First-principles data

formula & space group & case & method & remark & result \\
\hline
SiO$_{2}$ on the (001) surface of relaxed Si$_{0.25}$Ge$_{0.75}$ & - & O atom (bonded to 2 Si at 1.61 to 1.65 Å with an angle of 135°; 3.4 Å from the defect's centre; 1.4 Å into the amorphous SiO2 from the interface) at a Ge dangling bond (backed by two Si and one Ge) (charge -1; 0.7 Å into the Si0.25Ge0.75 from the interface) in a stack & PBEsol ΔSCF on HSE06 geometries & atoms' shifts narrowly missed their lab check; one small model of the interface; the alloy is an ordered stand-in & O 1s BE shift (reference: mean peak position inside the amorphous SiO$_{2}$, defect absent) -1.30 eV; O 1s core-level shift in the initial-state approximation, relative to the average for atoms inside the amorphous SiO$_{2}$ in the absence of the defect -0.52 eV; total minus initial-state O 1s BE shift, both measured from the mean line inside the amorphous SiO$_{2}$ with the defect absent -0.78 eV \\
CHOH adsorbed on the (211) face of iridium already covered with 1.6 cyclopentadienyl ligands per square nanometer & - & surface cell area 1.82 nm² & r2SCAN+rVV10//rev-vdW-DF2 & the same calculation in rev-vdW-DF2 missed its lab check on clean surfaces & E$_{form}$ (ref. CH$_{4}$(g), H$_{2}$O(g), H$_{2}$(g)) 0.46 eV \\
perovskite BaZrO3 with 1 Si for Zr in 8 formula units & - & stress-free, space group Cm & HSE06 on r2SCAN+rVV10 geometries & not checked against measurements; its symmetry isn't settled & computed band gap E$_{g}$ 4.7 eV \\
a Si dangling bond (backed by one Ge, one O and one Si) near the interface of HfO2/SiO2 on Si0.5Ge0.5(001) strained to Si & - & 0.4 Å into the Si0.5Ge0.5 from interface 4, the lower (001) face of Si0.5Ge0.5 against SiO2, total charge 0, reaction: Si-H + H′2 → Si-H′ + HH′ & r²SCAN & one path at one site in one model; the same calculation in HSE06 missed its lab check & E(initial) w.r.t. isolated passivated site (q = 0) + gas-phase H$_{2}$ -0.17 eV; energy of the activated complex (ref. charge-neutral passivated site alone and free H$_{2}$) 2.15 eV \\
amorphous SiO$_{2}$ slab bearing 4.1 OH per square nanometer of surface & - & band of the Si-O stretch of OH bonded to Si (the higher in wavenumber of 2 such; one mode per cell) at the reacting site before the step O-H* + O-HfI3* → (O)2HfI2* + HI (earlier: HfI4 binds at O-H and loses I as HI), cell area 1.5 nm² & PBEsol & not checked against measurements; one small patch, and a learned potential made the glass & integrated IR absorption intensity per cell, polarised along the surface normal 5.1 km/mol \\
baddeleyite-type HfO$_{2}$ & - & interstitial Cu complexed with a La dopant on a Hf site, total magnetization (μB): 1 for q = +1, 0 for q = 0 & DD-r2SCAN & one vibration describes it poorly; such values missed their lab check & Huang–Rhys factor in charge state +1, starting from the geometry of charge state 0 72; effective phonon energy ħΩ in charge state +1, along the +1/0 configuration coordinate 23 meV; Huang–Rhys factor in charge state 0, starting from the geometry of charge state +1 69; effective phonon energy ħΩ in charge state 0, along the +1/0 configuration coordinate 18 meV; emission bandwidth at 0 K for electron capture by a center of charge +1 0.44 eV \\
aqueous cleavage of the Si-O bond of Si-OH at a corner of the cube Si8O12, whose other corners bear H (a cluster model of SiO2) by H3PO4 & - & 3 additional explicit water molecules, 1 M etchant, associative mechanism & ωB97M-V/SMD//B3LYP-D4 & this method missed its lab check; the change with temperature is unreliable; a structure keeps a stray imaginary mode; the vibrations don't confirm a saddle & free energy of activation ΔG$_{act}$ (80 °C, max. rise from reactants or any prior minimum) 93.0 kJ/mol; log₁₀(k$_{TST}$/s⁻¹) per bond (80 °C, [etchant] = 1 M) -0.9; free energy of activation ΔG$_{act}$ (160 °C, max. rise from reactants or any prior minimum) 112.3 kJ/mol; log₁₀(k$_{TST}$/s⁻¹) per bond (160 °C, [etchant] = 1 M) -0.6 \\
non-crystalline In–Ga–Zn oxide with [In]:[Ga]:[Zn] = 3:1:2 & - & Zn atom (bonded to 4 O and 1 H; to 4 O without the defect; 1.99 Å from the defect) at an O vacancy with one H 2.8 Å away (charge -1; as H on metal; the missing O was bonded to 1 In, 1 Ga and 2 Zn; the metals nearest to the vacant site are Ga at 1.5 Å, In at 1.8 Å, Zn at 2.7 Å, Zn at 2.9 Å and Zn at 3.0 Å) & r²SCAN & not checked against measurements; a learned potential made the glass; it may ionize in a larger cell; metals trap two of the electrons, and in HSE06 such forms are almost never as stable as charge +1; without the cell's charged background, about 0.2 eV higher per unit of positive charge; with the core hole its sign may differ & Zn 1s binding energy shift without final-state effects, relative to the Zn average in the defect-free film -0.01 eV; change in the atom's initial-state Zn 1s binding energy on introducing the defect -0.09 eV \\
titanium substituting for cobalt at the Σ3 (112)[1$\bar{1}$0] symmetric tilt grain boundary in fluorite CoSi$_{2}$ & - & solute at the Co site with the most free volume, 1 atom per 1.04 nm² & r²SCAN & not checked against measurements & segregation energy from its most stable form, off the lattice sites beside an empty Co site, in bulk CoSi2 (negative if bound) -0.11 eV \\
a-InGaZnO$_{4}$ obtained at a quenching rate of 3 K ps⁻¹ & - & Zn atom (bonded to 5 O at 1.95 to 2.17 Å), defect-free, melt-quenched sample 6 & r2SCAN with semicore states & such values missed their lab check; a learned potential made the glass; the sign means little, as η is near 1 & ⁶⁷Zn quadrupole coupling constant (C_Q) 19.2 MHz \\
InH$_{2}$(CH$_{3}$) + SiH$_{4}$ → InH$_{3}$ + SiH$_{3}$CH$_{3}$ TS (ligand exchange, gas phase) & - & singlet PES & ωB97X-D3(BJ) & - & interatomic distance R(In-C) of the cleaving bond 2.35 angstrom; In-C Mayer bond order (breaking bond) 0.46; interatomic distance R(Si-H) of the cleaving bond 1.70 angstrom; Si-H Mayer bond order (breaking bond) 0.49; length of the developing indium–hydrogen bond 1.84 angstrom; Mayer bond order of the incipient In···H bond 0.42 \\
amorphous indium tin oxide (In:Sn = 1:1 in atomic ratio) with interstitial hydrogen & - & q = -1, d(H–Sn) = 1.83 Å, d(H–In) = 2.17 Å, d$_{min}$(H···O) = 2.45 Å & r²SCAN & a learned potential made the glass; this method's wavenumbers just missed their lab check & top harmonic frequency among the H vibrations 1486 1/cm; Bader charge of H -0.46 e \\
β-Si$_{3}$N$_{4}$(0001) with 6.0 NH$_{2}$/nm² and 6.0 NH/nm² & - & band of the bend of NH bonded to two Si (one mode per cell) at the reacting site after the step N-H* + N-HfCl3* → (N)2HfCl2* + HCl (earlier: HfCl4 binds at N-H and loses Cl as HCl), cell area 1.5 nm² & r2SCAN+rVV10 & such values missed their lab check in r2SCAN+rVV10; the product may have lower forms & ω$_{harm}$ 1192 1/cm; harmonic frequency with H replaced by D 1018 1/cm \\
hexagonal La2O3 & P-3m1 & Al on La's site next to Zr on La's site, in its lowest form at each charge & HSE06 & not checked against measurements & lowest principal value of the elastic dipole tensor for q = -1, E$_{F}$ = E$_{VBM}$ (positive = expansive) -12.7 eV; intermediate principal value of the elastic dipole tensor (positive = expansive) for charge state -1, Fermi level at the VBM -6.8 eV; largest principal value of the elastic dipole tensor in charge state -1 with the Fermi level at the VBM (positive for lattice expansion) 0.2 eV \\
the aqueous equilibrium [Bi(C6H4O2)(H2O)3]⁺ + C6H4O2²⁻ ⇌ [Bi(C6H4O2)2]⁻ + 3 H2O & - & ligand, in any protonation state: catecholate & PBE0-D3(BJ)/SMD//B3LYP-D4 with no outer waters & the same calculation in ωB97M-V/SMD missed its lab check; the method's mean absolute error on like measurements is 10.0 log units & log10 of the association constant at 25 °C 31.5 \\
the gas-phase ligand exchange BCl2CH3 + Al(CH3)3 → BCl(CH3)2 + Al(CH3)2Cl & - & - & ωB97M-V//ωB97X-D3(BJ) & not checked against measurements & enthalpy of the singlet transition state relative to the separated reactants at 298 K -10.3 kJ/mol \\
adsorbate-free Co(0001) surface & - & ordered monolayer of the thiol C12H10S (R-SH → RS* + ½ H2, R = biphenyl-4-yl) & optB88-vdW on rev-vdW-DF2 geometries & this kind of calculation missed its lab check & molecular areal density of lowest energy per molecule (candidates 3.17, 3.81 and 4.76) 3.17 molecules/nm² \\
GeSe$_{2}$ glass & - & reaction Ge-Se + HCl → Ge-Cl + H-Se of one molecule with one Ge-Se bond, arithmetic mean across 3 typical bonds & r2SCAN+rVV10 & barely checked against measurements; a learned potential made the glass; probably about 0.2 eV too low, to judge by coupled cluster on molecules & TS energy (relative to the isolated molecule and bare glass) 1.01 eV; ΔE‡ relative to the molecule's lowest minimum beside the bond 0.90 eV \\
uncharged 180° domain wall in an SnS-type monolayer of Sn2STe (Sn and S above, Sn and Te below) & - & wall initially centred on an upper-metal row, two walls per 6-cell supercell & PBEsol & not checked against measurements; the wall may be at a saddle, and functionals differ widely & domain-wall energy per unit length (negative when stripes are favoured) 29.74 meV/Å; max. polar off-centering between DWs divided by the monodomain value 1.04 \\
reaction Co(iPr-amd)2* → Co(iPr-amd)* + iPr-amd* on Co/Si-terminated CoSi(100) precovered with 10.2 H per nm² & - & 1.56 nm² cell, iPr-amd: N,N'-diisopropylacetamidinate & RPBE//rev-vdW-DF2 & close to its periodic image, so may depend on the cell's size; only an estimate, as no saddle converged; may be bound too weakly, as this method favours another spin; the reactant is unbound in this method, so this means little; the top lies below the separated reactants or products & transition-state energy relative to the adsorbed reactant -0.69 eV \\
non-crystalline SiOₓ of composition x = 1.75 (Si$_{40}$O$_{70}$ cell) & - & reaction Si-O + H2 → Si-H + H-O of one molecule with one Si-O bond, attack at the Si of one SiO4 unit, 1.62 Å bond taken as typical, leaving O shared by 2 Si with a bridging angle of 125° & PBE0-D3(BJ) on r2SCAN+rVV10 geometries & the glass is a bond-switching model & computed gamma-point energy gap of the simulation cell before exposure to the molecule 6.75 eV; computed Γ–Γ gap of the periodic cell at the reactant-complex geometry 6.73 eV; computed gamma-point energy gap of the simulation cell at the TS geometry 6.66 eV; computed supercell band gap at Γ in the product state 6.69 eV \\
diffusion of the pair of substitutional C and a vacancy on Si sites along the coincidence interface of tetragonal WSi2(110) with Ti-terminated TiN(111) & - & matched at 4:9 surface cells, rotated by 0.2°, TiN strained by 1.2% and 0.4% & RPBE & the same calculation in r2SCAN missed its lab check; an idealized interface & point-defect segregation energy from bulk WSi$_{2}$ (negative if exothermic) -1.07 eV \\
antipolar orthorhombic Pbca ZrO$_{2}$ with an indium cation fraction of 6.25% and a compensating oxygen-vacancy concentration of 1.56% of O sites & - & in-plane lattice fixed to the polar phase's (111) plane at +2% biaxial strain, most stable orientation of this phase, one Zr$_{30}$In$_{2}$O$_{63}$ special quasirandom structure & LDA & not checked against measurements & energy above the polar Pca2_1 film -2.9 meV per formula unit \\
AlN(10$\bar{1}$0) with coadsorbed NH$_{2}$ and H, one on each first-layer Al and N atom, respectively & - & Zr atom (in C9H17N2Zr; bonded to 2 N and 5 C, and to 2 N of the surface) of the adsorbed product of the step N-H* + ZrCp(NMe2)3 → N-Zr(C5H5)(NMe2)2* + HNMe2, 1.08 nm⁻² coverage & r2SCAN+rVV10 & the product may have lower forms & height h above the top non-H atom of the adsorbate-free slab 1.8 angstrom \\
Si(100)-2×1 with each dimer capped by one NH$_{2}$ and one H and all NH$_{2}$ aligned along one side of the row & - & etch step (*Si)2(*SiH)Si(NH2) + HF(g) + HF(g) → (*Si)(*SiH)SiF(NH2) + *SiH + HF(g) (HF breaking the Si-Si back bond, with a second HF as the proton's relay), 1.18 nm² surface cell & r2SCAN+rVV10 & its k-points omit Γ, so the gap may be too wide & E$_{HOMO}$ − E$_{vac}$ of the slab before reaction -4.53 eV; lowest unoccupied level of the slab relative to the vacuum level before reaction -3.02 eV; highest occupied energy level of the slab relative to vacuum after the reaction step and removal of any gaseous product -4.54 eV; lowest unoccupied orbital energy ε$_{LUMO}$ of the slab relative to E$_{vac}$ (post-step, any volatile product removed) -2.87 eV \\
ordered Hf$_{0.5}$Zr$_{0.5}$O$_{2}$ & Pc, no. 7 & O-site vacancy complexed with a La dopant on a Hf site, polar orthorhombic phase, Hf and Zr in alternate (001) planes, charge 0, spin 1/2, on the O site with 2 Hf and 1 Zr at a mean 2.11 Å, about C1 symmetry, nucleus: Hf with 6 O at 2.03 to 2.22 Å, 3.6 Å from the atom with the most spin & r2SCAN on HSE06 geometries & the isotropic part lacks core polarization & ¹⁷⁷Hf isotropic hyperfine parameter a$_{iso}$ 53.7 MHz; axial part (A∥ − A$_{iso}$)/2 of the ¹⁷⁷Hf hyperfine tensor 7.99 MHz \\
reaction Si2H6* → 2 SiH3* on Ni/Si-terminated NiSi(010) (axes b < a < c) & - & - & harmonic transition-state theory on optB88-vdW//rev-vdW-DF2 & the same calculation in rev-vdW-DF2 missed its lab check on barriers; an adsorbate has partly split & lg(k$_{fwd}$/s⁻¹) at 200 °C 8.6; lg(k$_{fwd}$/s⁻¹) at 300 °C 9.3; lg(k$_{fwd}$/s⁻¹) at 400 °C 9.9 \\
Si dangling bond (backed by three N) with the Si replaced by As, near the interface of Si$_{3}$N$_{4}$ on the polar faces of Al$_{0.25}$Ga$_{0.75}$N & - & depth 1.0 Å in a-Si$_{3}$N$_{4}$ from interface 2 with the N face (000$\bar{1}$) of Al$_{0.25}$Ga$_{0.75}$N & r²SCAN & one site in one model; one charge is only metastable; the glass itself may hold the carrier; includes a wider rearrangement of the stack; the same calculation in HSE06 missed its lab check & energy of the +1/0 transition level relative to the valence-band edge of Al$_{0.25}$Ga$_{0.75}$N 0.13 eV; energy of the -1/-2 transition level relative to the valence-band edge of Al$_{0.25}$Ga$_{0.75}$N 3.10 eV \\
a-GaZnO (Ga:Zn = 1:1) & - & O atom (bonded to 1 Ga and 2 Zn; 2.47 Å from the defect) at an O vacancy holding one H (charge -1; as H on metal; the missing O was bonded to 2 Ga and 2 Zn; nearest metals Ga at 1.1 Å, Ga at 1.7 Å, Zn at 2.3 Å, Zn at 2.4 Å and Zn at 3.5 Å) & r²SCAN & not checked against measurements; a learned potential made the glass; metals trap two of the electrons; without the cell's charged background, about 0.2 eV higher per unit of positive charge; with the core hole its sign may differ & O 1s binding energy shift without final-state effects, relative to the O average in the defect-free film -0.27 eV; change in the atom's initial-state O 1s binding energy on introducing the defect -0.26 eV \\
bare (10$\bar{1}$0)-oriented GaN substrate & - & etch step *NH2 + *NH → *N + NH3(g) (NH3 forming from NH2 and a neighbouring NH; once the site has reacted with 3 HBr), 0.99 nm² surface cell & HSE06-D3(BJ)//r2SCAN+rVV10 & not checked against measurements; other bonds change too; the initial surface may have a lower form & reaction energy (to the separated products, at the best site found) 3.38 eV \\
saddle point for the gas-phase B(CH$_{3}$)$_{3}$ + HBr → BBr(CH$_{3}$)$_{2}$ + CH$_{4}$ protonolysis reaction & - & singlet PES & ωB97X-D3(BJ) & - & magnitude of the imaginary wavenumber 938 1/cm; d(B–H) of the additional bond between the reactants 1.48 angstrom; Mayer bond order (MBO) of the additional B–H bond linking the reactants 0.18; total Hirshfeld charge of the reactant 1 fragment 0.05 e \\
Ni(CH2CHCH2)Cp adsorbed on Si-terminated NiSi2(111) precovered with 15.6 Ni per nm² & - & surface cell area 1.15 nm² & RPBE//rev-vdW-DF2 & the same calculation in rev-vdW-DF2 missed its lab check on clean surfaces; it binds differently on the clean surface & coverage-induced change in adsorption energy from the clean surface (positive if weaker) 0.11 eV \\